crystal & space group & method & remark & result \\
\hline
Dy(IO3)3 & P21/c & r2SCAN shifted to the HSE06 gap & 4f levels left out & direct absorption onset at α = 1 μm⁻¹ 4.98 eV; theoretical energy difference ΔE (absorption onset minus band gap) 0.07 eV; direct absorption onset at α = 10 μm⁻¹ 5.22 eV; α at 589 nm (direct transitions only) 0.00 per μm; theoretical maximum power conversion efficiency of a 0.5 μm thick solar cell from direct absorption 0.0 % \\
beta-nickel oxalate & - & r2SCAN+U & - & per-atom electron population of the occupied Ni(3d) states 8.2; band center ε_3d − E$_{VBM}$ of occupied Ni states -2.42 eV; per-atom electron population of the occupied C(2p) states 1.8; band center ε_2p − E$_{VBM}$ of occupied C states -6.67 eV; per-atom electron population of the occupied O(2p) states 4.7; band center ε_2p − E$_{VBM}$ of occupied O states -3.77 eV \\
La$_{3}$Sb$_{2}$S & No. 71 & r2SCAN+rVV10 & - & colour parameter L* 64; CIE 1976 a* coordinate 0.00; b* -2; C* 2 \\
C$_{10}$H$_{7}$ClN$_{4}$O$_{7}$ & No. 2 & r2SCAN+rVV10 & - & principal EFG component V$_{zz}$ at the Cl site 38.9 ×10²¹ V/m²; (V$_{xx}$ − V$_{yy}$)/V$_{zz}$ at the Cl site 0.20; absolute value of eQV_zz/h at the chlorine nucleus 76.9 MHz; maximum chlorine nuclear quadrupole resonance (NQR) frequency 38.7 MHz \\
Rb2ZnSbH & P21/m & r2SCAN+rVV10 & - & average Bader volume of Rb 31.9 Å³; average Bader volume of Zn 22.0 Å³; average Bader volume of Sb 54.7 Å³; average Bader volume of H 15.8 Å³ \\
CuSbF$_{7}$ & No. 74 & r2SCAN+U & - & average volume per atom 15.7 Å3/atom \\
HfCo$_{4}$Rh & No. 216 & DFT (r2SCAN) & - & theoretical band gap 0.00 eV \\
LaMgIr$_{2}$Ga$_{2}$ & No. 164 & DFT (r2SCAN) & - & distance between the nearest iridium and gallium atoms 2.51 Å; distance between the nearest magnesium and gallium atoms 2.82 Å; distance between the nearest lanthanum and iridium atoms 3.28 Å \\
Eu2CuS3 & Pnma & hybrid DFT (HSE06) & - & theoretical band gap 0.00 eV \\
Zr$_{4}$Al$_{3}$C$_{6}$ & No. 194 & DFT (r2SCAN) & - & elastic constant C$_{11}$ 438 GPa; elastic constant C$_{12}$ 115 GPa; elastic constant C$_{13}$ 96.8 GPa; elastic constant C$_{33}$ 391 GPa; elastic constant C$_{44}$ 179 GPa \\
Ti3Si & Cmcm & DFT (r2SCAN) & - & maximum local spin magnetic moment μ$_{spin}$ within a sphere 0.63 Bohr magnetons \\
Y$_{3}$BBi & No. 221 & r2SCAN+rVV10 & - & D(E$_{F}$) with spin-orbit interaction 0.53 per eV per atom \\